According to DFT-r2SCAN, orthorhombic Y3MgAgAu2Al2 (space group Amm2, orthorhombic) has a spectral width of the hyperbolic regime of 0.00 eV and an average interband ε₂ between 800 and 2500 nm of 32.
According to DFT-r2SCAN, orthorhombic Pt2AuIn2 (space group Immm, orthorhombic) has a spectral width of the hyperbolic regime of 0.00 eV and an average interband ε₂ between 800 and 2500 nm of 34.
According to DFT-r2SCAN, tetragonal La4MgGa3 (space group P4/mmm, tetragonal) has a spectral width of the hyperbolic regime of 0.00 eV and an average interband ε₂ between 800 and 2500 nm of 42.
At the DFT-r2SCAN level, tetragonal Mg5Zn4Ga (space group P4/mmm, tetragonal) shows a spectral width of the hyperbolic regime of 0.00 eV and an average interband ε₂ between 800 and 2500 nm of 58.
At the DFT-r2SCAN level, rhombohedral AgInSn2 (space group R3m, rhombohedral) shows a spectral width of the hyperbolic regime of 0.00 eV and an average interband ε₂ between 800 and 2500 nm of 54.
At the DFT-r2SCAN level, rhombohedral Ca2Rh3Al (space group R-3m, rhombohedral) shows a spectral width of the hyperbolic regime of 0.00 eV and an average interband ε₂ between 800 and 2500 nm of 41.
At the DFT-r2SCAN level, NiRhZn4 (space group C2/m) shows a spectral width of the hyperbolic regime of 0.00 eV and an average interband ε₂ between 800 and 2500 nm of 27.
According to DFT-r2SCAN, monoclinic MgNi4Sn5 (space group C2/m, monoclinic) has a spectral width of the hyperbolic regime of 0.00 eV and an average interband ε₂ between 800 and 2500 nm of 46.
According to DFT-r2SCAN, tetragonal NiPtZn2 (space group P4/mmm, tetragonal) has a spectral width of the hyperbolic regime of 0.00 eV and an average interband ε₂ between 800 and 2500 nm of 18.
At the DFT-r2SCAN level, tetragonal CaPdPtAl2 (space group P4/nmm, tetragonal) shows a spectral width of the hyperbolic regime of 0.00 eV and an average interband ε₂ between 800 and 2500 nm of 48.
At the DFT-r2SCAN level, hexagonal Sc3SiN2 (space group P6_3/mmc, hexagonal) shows a spectral width of the hyperbolic regime of 0.00 eV and an average interband ε₂ between 800 and 2500 nm of 24.
According to DFT-r2SCAN, tetragonal BaGaAsF (space group P4/nmm, tetragonal) has a spectral width of the hyperbolic regime of 0.99 eV and an average interband ε₂ between 800 and 2500 nm of 1.0.
At the DFT-r2SCAN level, orthorhombic CaLa2Ni (space group Cmcm, orthorhombic) shows a spectral width of the hyperbolic regime of 0.00 eV and an average interband ε₂ between 800 and 2500 nm of 33.
According to DFT-r2SCAN, Mn2Cu4InSn (space group R-3m) has a spectral width of the hyperbolic regime of 0.00 eV and an average interband ε₂ between 800 and 2500 nm of 12.
According to DFT-r2SCAN, Ag6Zn2Ga3 (space group R-3m) has a spectral width of the hyperbolic regime of 0.00 eV and an average interband ε₂ between 800 and 2500 nm of 57.
According to DFT-r2SCAN, tetragonal Pd5ZnIn4 (space group P4/mmm, tetragonal) has a spectral width of the hyperbolic regime of 0.00 eV and an average interband ε₂ between 800 and 2500 nm of 15.
According to DFT-r2SCAN, monoclinic Ca3Ir4Ga7 (space group C2/m, monoclinic) has a spectral width of the hyperbolic regime of 0.00 eV and an average interband ε₂ between 800 and 2500 nm of 43.
According to DFT-r2SCAN, tetragonal Mg2Rh3In (space group P4/mmm, tetragonal) has a spectral width of the hyperbolic regime of 0.00 eV and an average interband ε₂ between 800 and 2500 nm of 19.
At the DFT-r2SCAN level, PtAu2Sn2Sb2 (space group C2/m) shows a spectral width of the hyperbolic regime of 0.00 eV and an average interband ε₂ between 800 and 2500 nm of 46.
According to DFT-r2SCAN, tetragonal Y2ZrGa9 (space group P4/mmm, tetragonal) has a spectral width of the hyperbolic regime of 0.00 eV and an average interband ε₂ between 800 and 2500 nm of 38.
At the DFT-r2SCAN level, Mg4NiAu3 (space group P4/mmm) shows a spectral width of the hyperbolic regime of 0.00 eV and an average interband ε₂ between 800 and 2500 nm of 40.
At the DFT-r2SCAN level, trigonal MgPd6Cu2 (space group P-3m1, trigonal) shows a spectral width of the hyperbolic regime of 0.00 eV and an average interband ε₂ between 800 and 2500 nm of 50.
At the DFT-r2SCAN level, monoclinic Hf2NiSi (space group P2_1/m, monoclinic) shows a spectral width of the hyperbolic regime of 0.00 eV and an average interband ε₂ between 800 and 2500 nm of 38.
According to DFT-r2SCAN, hexagonal TmFe4B (space group P6/mmm, hexagonal) has a spectral width of the hyperbolic regime of 0.00 eV and an average interband ε₂ between 800 and 2500 nm of 39.